DFT results

Task: estimate the r²SCAN result for a neutral O vacancy defect in ferroelectric lithium niobate.
Answer: change of the net moment by a vacancy 0.00 μB

Q: What does r²SCAN give for a neutral B vacancy defect in strontium pyroborate (space group P2$_{1}$/c)?
A: The change of the net moment by a vacancy is 1 μB.

Task: estimate the r2SCAN+rVV10 result for a neutral Ag vacancy defect in ordered AgInSe$_{1.5}$S$_{0.5}$ (space group C2).
Answer: change of the net moment by a vacancy 0.00 μB

Q: What does r²SCAN give for a neutral N vacancy defect in Zr$_{4}$N$_{3}$ (zirconium nitride) (space group C2/m)?
A: The change of the net moment by a vacancy is 0.00 μB.

Task: estimate the r²SCAN result for a neutral N vacancy defect in NdTa$_{2}$N$_{4}$ (neodymium tantalum nitride) (space group Cmcm) (remark: 4f moments left out).
Answer: change of the net moment by a vacancy 0.00 μB

Task: estimate the r2SCAN+rVV10 result for a neutral Ag vacancy defect in AgScTe$_{2}$ (silver scandium telluride) (space group P$\bar{3}$m1).
Answer: change of the net moment by a vacancy 0.00 μB

Task: estimate the r2SCAN+rVV10 result for a neutral Zn vacancy defect in Ag$_{2}$ZnSnTe$_{3}$S (space group Cm).
Answer: change of the net moment by a vacancy 0.00 μB

Q: What does r2SCAN+U give for a neutral Ni vacancy defect in Mg$_{3}$NiO$_{4}$ (magnesium nickel oxide) (space group R$\bar{3}$m)?
A: The change of the net moment by a vacancy is -4 μB.

Q: What does r²SCAN give for a neutral Br vacancy defect in Na$_{4}$OBr$_{2}$ (space group I4/mmm)?
A: The change of the net moment by a vacancy is 1 μB.

Q: What does HSE06 give for a neutral S vacancy defect in Cu$_{2}$HgSiS$_{4}$ (space group Pmn2$_{1}$)?
A: The change of the net moment by a vacancy is 0.00 μB.

Q: What does r²SCAN give for a neutral Hg vacancy in Hg3BeS4 (space group I-42m)?
A: The change of the net moment by a vacancy is 0.00 μB.

Q: What does r²SCAN give for a neutral Si vacancy in ZnSiSbP (space group I212121) (remark: unsure)?
A: The change of the net moment by a vacancy is 0.00 μB.

Task: estimate the r2SCAN+rVV10 result for a neutral Se vacancy defect in Ag$_{3}$BiSe$_{4}$ (silver bismuth selenide) (space group C2/m).
Answer: change of the net moment by a vacancy 0.00 μB

Task: estimate the r²SCAN result for a neutral Mg vacancy in CaMg2Au (space group Cmcm).
Answer: change of the net moment by a vacancy 0.00 μB

Q: What does r²SCAN give for a neutral Pt vacancy in ScMnPt2 (space group I4/mmm)?
A: The change of the net moment by a vacancy is -0.50 μB.

Q: What does r2SCAN+U give for a neutral Mo vacancy defect in molybdenum(III) oxide (space group R$\bar{3}$c)?
A: The change of the net moment by a vacancy is 0.00 μB.

Q: What does r2SCAN+rVV10 give for a neutral Se vacancy defect in ordered Mg$_{0.25}$Hg$_{0.5}$Cd$_{0.25}$Se (space group I$\bar{4}$2m)?
A: The change of the net moment by a vacancy is 0.00 μB.

Q: What does r²SCAN give for a neutral Pt vacancy defect in Mg-Pt compound Mg$_{3}$Pt (space group P6$_{3}$/mmc)?
A: The change of the net moment by a vacancy is 0.00 μB.

Q: What does r2SCAN+rVV10 give for a neutral O vacancy in MgGeTeO6 (space group P-31c)?
A: The change of the net moment by a vacancy is 0.00 μB.

Q: What does r²SCAN give for a neutral Zn vacancy defect in NaZnAs (sodium zinc arsenide) (space group P4/nmm)?
A: The change of the net moment by a vacancy is 0.00 μB.

Q: What does r2SCANh give for a neutral O vacancy defect in Pb$_{4}$Ti$_{3}$TeO$_{13}$ (space group R3m)?
A: The change of the net moment by a vacancy is 0.00 μB.

Task: estimate the r2SCAN+U result for a neutral O vacancy in MnSiO3 (space group C2/c).
Answer: change of the net moment by a vacancy 0.00 μB

Q: What does HSE06+D3 give for a neutral Se vacancy defect in YBiSe$_{3}$ (yttrium bismuth selenide) (space group R3m)?
A: The change of the net moment by a vacancy is 0.00 μB.

Q: What does HSE06+D3 give for a neutral Se vacancy defect in InSb$_{3}$Se$_{6}$ (space group P2$_{1}$/m)?
A: The change of the net moment by a vacancy is 0.00 μB.

Q: What does r2SCAN+rVV10 give for a neutral N vacancy defect in Pr$_{2}$MnN$_{3}$ (praseodymium manganese nitride) (space group Immm) (remark: 4f moments left out)?
A: The change of the net moment by a vacancy is 0.00 μB.

Q: What does r²SCAN give for a neutral O vacancy defect in weberite cadmium pyroantimonate?
A: The change of the net moment by a vacancy is 0.00 μB.

Q: What does r²SCAN give for a neutral O vacancy defect in SrLaNiRuO$_{6}$ (space group Pc)?
A: The change of the net moment by a vacancy is 0.01 μB.

Task: estimate the r²SCAN result for a neutral O vacancy defect in LaAlTeO$_{6}$ (space group P$\bar{3}$1c).
Answer: change of the net moment by a vacancy 0.00 μB

Q: What does r²SCAN give for a neutral Al vacancy in LaPt3Al2 (space group P6/mmm)?
A: The change of the net moment by a vacancy is 0.00 μB.

Task: estimate the r2SCAN+U result for a neutral O vacancy defect in Ni$_{5}$O$_{6}$ (nickel oxide) (space group C2/m).
Answer: change of the net moment by a vacancy -1.03 μB

Task: estimate the PBEsol result for a neutral Au vacancy in GdAuZn2 (space group Cmcm).
Answer: change of the net moment by a vacancy 0.12 μB

Q: What does r2SCAN+rVV10 give for a neutral Zn vacancy in Zn2SiSe4 (space group I-42m)?
A: The change of the net moment by a vacancy is 2 μB.